Simulation summary

Ge3 Pt1 Sr2 Zn4 (P-4m2) by r²SCAN => density ρ 7.09 g/cc
HfCo4Ga (F-43m) by r²SCAN => density ρ 10.3 g/cc